With PBEsol, we obtain for the band of the symmetric Mo-O stretch of O bonded to Mo (one mode per cell) at the reacting site after the step Si-H* + MoO2Cl2 → Si-MoO2Cl* + HCl on Si(111) with each topmost Si atom capped by a single H (cell covering 1.2 square nanometres) (remark: not checked against measurements; the product may have lower forms; rough, from few k-points) an integrated IR absorption intensity per cell, summed over both in-plane polarisations of 80 km/mol.

Calculations on the band of the scissor of NH2 bonded to Si (4 modes per cell) at the reacting site after the step Mo(CO)6 → Mo(CO)5* + CO on β-Si3N4(0001) with 6.0 NH2 and 6.0 NH per nm² (1.5 nm² cell) with r2SCAN+rVV10 (remark: not checked against measurements; the product may have lower forms) yield an IR intensity per cell from the dynamic dipole normal to the surface of 82 km/mol.

Calculations on the band of the O-H stretch of OH bonded to Hf and Si (one mode per cell) at the reacting site before the step Hf-O-H* + SiCl4 → Hf-O-SiCl3* + HCl (earlier: HfCl4 binds at O-H and loses Cl as HCl, then H2O replaces the grafted group's Cl with OH, releasing HCl (three times)) on α-cristobalite SiO2(101) surface with 4.9 single silanol groups per nm² (cell covering 1.6 square nanometres) with r2SCAN+rVV10 (remark: not checked against measurements) yield an IR intensity per cell from the dynamic dipole normal to the surface of 14 km/mol.

Calculations on the band of the bend of OH bonded to Si (the lower in wavenumber of 2 such; 11 modes per cell) on 4H-SiC(0001), with one OH on each top Si atom (1.0 nm² cell) with PBEsol (remark: not checked against measurements; an idealized termination) yield an IR intensity per cell from the dynamic dipole normal to the surface of 0.0 km/mol.

With PBEsol, we obtain for the band of the skeletal bend at C bonded to As and three C (mixed with the C-C stretch of CH3 bonded to C; rock of CH3 bonded to C; the highest in wavenumber of 3 such; 2 modes per cell) at the reacting site after the step AsH2C(CH3)3(g) → AsHC(CH3)3* + H* (at two bonded surface atoms (bare Al and bare As)) on clean AlAs(110) (cell covering 1.4 square nanometres) (remark: not checked against measurements; the product may have lower forms) an IR intensity per cell from the dynamic dipole normal to the surface of 0.5 km/mol.

With PBEsol, we obtain for the band of the antisymmetric Mo-C stretch of C bonded to Mo and O (mixed with the skeletal bend at Mo bonded to five C and O; skeletal bend at C bonded to Mo and O; the lower in wavenumber of 2 such; one mode per cell) at the reacting site after the step Mo(CO)6 → Mo(CO)5* + CO on hydroxylated (-111)-oriented monoclinic HfO2 surface with 2.3 × 10¹⁴ terminal and 2.3 × 10¹⁴ bridging OH per cm² (cell covering 1.3 square nanometres) (remark: not checked against measurements; the product may have lower forms; rough, from few k-points) an integrated IR absorption intensity per cell, summed over both in-plane polarisations of 21 km/mol.

With r2SCAN+rVV10, we obtain for the band of the bend of OH bonded to Ga and In (the highest in wavenumber of 3 such; one mode per cell) on amorphous InGaZnO4 with 6.9 OH per nm² (1.2 nm² cell) (remark: not checked against measurements; one small patch, and a learned potential made the glass) an IR intensity per cell from the dynamic dipole normal to the surface of 8.2 km/mol.

With rev-vdW-DF2, we obtain for the band of the Ge-Si stretch of SiH3 bonded to Ge (2 modes per cell) at the reacting site after the step Si2H6(g) → SiH3* + SiH3* (at the two atoms of one dimer (bare Ge and bare Ge)) on otherwise hydrogen-saturated 2×1 germanium (001) surface (cell covering 2.6 square nanometres) (remark: not checked against measurements; the product may have lower forms) an IR intensity per cell from the dynamic dipole normal to the surface of 0.0 km/mol.